DFT results

InGa2Sn in P4/nmm, neutral Ga vacancy (8-fold site), 32-atom cell | DFT-PBEsol | mean radial displacement of the defect's first coordination shell (positive outward): -0.062 Å | maximum atomic displacement in the host lattice: 0.100 Å
TiCr2 in Fd-3m, Li substituting for Ti, 1 in 8 | mBEEF | density of electronic states g(E) within roughly 0.4 eV on either side of the Fermi level: 0.859 states/eV per atom
NiPt$_2$Fe in P4/mmm | DFT-HSE06 (remark: doubtful: the run may have ended in a false, metastable or unconverged electronic or spin state) | density of electronic states g(E) within roughly 0.4 eV on either side of the Fermi level: 0.322 states/eV per atom | electron spin polarization in an energy window around E$_F$: -46.29 % | largest single-site spin moment (m$_{max}$): 3.713 Bohr magnetons
layered perovskite Sr2RuO4 in I4/mmm, (100) surface, 5.7 Å film | DFT-r2SCAN | computed E$_g$: 0.00 eV
trigonal silver fulminate (AgNCO) in R$\bar{3}$, $\mathrm{Sb_{C}}$ center, 1 of 6 replaced | DFT (LDA) (remark: doubtful: it includes the strain energy of another functional's geometry) | ΔE$_{sub}$: 0.42 eV
In$_5$Cu$_2$Sr in C2/m, (001) facet, film thickness 12.1 Å | DFT (LDA) | surface energy: 0.91 J/m^2
VTi$_2$WO$_8$ in Cmmm | MACE-MPA-0 (machine-learned potential) (remark: not the ground state) | VRH shear modulus G: 75.61 GPa | Hill Young's modulus E$_H$: 199.9 GPa | Hill-averaged Poisson ratio: 0.322 | polycrystalline longitudinal sound velocity: 7.109 km/s | v$_t$ (polycrystal): 3.644 km/s | Debye temperature from elastic constants: 544.1 K
CaCuF5 in C2/c, Y substituting for Ca, 1 in 4 | DFT-r2SCAN (remark: not the ground state) | M$_{tot}$ per cell: 7 Bohr magnetons | largest single-site spin moment (m$_{max}$): 1.186 Bohr magnetons
AgZrHf$_2$N in P4/mmm | vdW-DF2 | density of electronic states g(E) within roughly 0.4 eV on either side of the Fermi level: 0.592 states/eV per atom
MgY3N in Pm-3m, neutral N vacancy, 40-atom cell, from the pure elements | DFT-r2SCAN | formation energy: 4.27 eV
Mo3TeSSe4 in Cm | GFN1-xTB (tight binding) (remark: doubtful: it relaxed to a cell whose proportions differ from the given one's by over 8%) | bulk modulus K: 56 GPa
Al$_3$Ga$_4$Sb$_7$ in P1 | SOGGA | computed widest DOS gap near the Fermi level E$_F$: 0.711 eV | computed E$_{gap}$ (HOMO-LUMO): 0.711 eV